Simulation summary

* gaseous Zr(C2H5)2Cl2: ωB97X-D3(BJ) μ 3.95 D